HfAu2Mg in P4/mmm by r2SCAN → density 13.43 g/cm3, average nearest-neighbour interatomic distance 2.876 Å, a 3.224 Å, c 7.098 Å, average nearest-neighbor distance at the 12-coordinate Mg site 2.983 Å
ScRh2In in Fm-3m by r2SCAN → density 9.297 g/cm3, average nearest-neighbour interatomic distance 2.768 Å, a 6.392 Å, average nearest-neighbor distance at the 8-coordinate Sc site 2.768 Å
TiInSeS in R3m by r2SCAN → density 5.124 g/cm3, average nearest-neighbour interatomic distance 2.681 Å, a 3.472 Å, c 25.49 Å, average nearest-neighbor distance at the 6-coordinate Ti site 2.498 Å
TiO2 in C2/m by r2SCAN → density 3.784 g/cm3, average nearest-neighbour interatomic distance 1.910 Å, a 5.563 Å, b 8.292 Å, c 5.223 Å, angle β between the conventional lattice vectors a and c 119.2 deg [observed: TiO2 (rutile, P42/mnm): density = 4.23 g/cm³]